Calculated properties

* NbCoRhZn (F-43m): DFT-r2SCAN free-carrier plasma frequency 2.44 eV, rms band velocity at the Fermi level 2.78 ×10⁵ m/s, resistivity–mean free path product (ρλ) 24.8 ×10⁻¹⁶ Ω m²